Simulation summary

tetragonal Na4OBr2 (I4/mmm) by r²SCAN -> m_e* (∥ ab) 0.34 m0, effective mass of electrons along the crystallographic c axis 0.35 m0